Calculated properties

Within GGA-PBEsol, MnFe₆Pt in P4/mmm (remark: doubtful) is found to have a net spin moment of 0.58 Bohr magnetons per atom.
Within GGA-PBE, BiFeO₃ in R3c (remark: not the ground state) is found to have a net spin moment of 0.67 Bohr magnetons per atom. As measured, BiFeO3 (perovskite) has a saturation moment per atom of 0.01 μB (in a saturating field, 5 K, weak ferromagnetism of canted antiferromagnet, epitaxial film, SQUID magnetometry).
FeCo₄Ni in P3m1 ((0001)-plane biaxial strain: -0.5%) was studied in r²SCAN, where its net spin moment equals 1.70 Bohr magnetons per atom.
FePtPdNi in P2/m ([100] axis strained uniaxially by +4.5%) was studied in r2SCAN+rVV10, where its net spin moment equals 1.20 Bohr magnetons per atom.